Computed values

formula; system; functional; remark; electric quadrupole coupling constant C_Q of the O-17 nucleus [MHz]; asymmetry parameter of the nuclear quadrupole interaction
a-InGaZnO4; "O atom (bonded to 1 Ga and 3 Zn; 3.09 Å from the defect) at an O vacancy holding one H (charge +1; as H on metal; the missing O was bonded to 1 Ga and 2 Zn; nearest metals Ga at 1.7 Å, Zn at 2.2 Å, Zn at 2.3 Å, Ga at 3.2 Å and Ga at 3.4 Å)"; r²SCAN; "such values missed their lab check; a learned potential made the glass"; -2.40; 0.49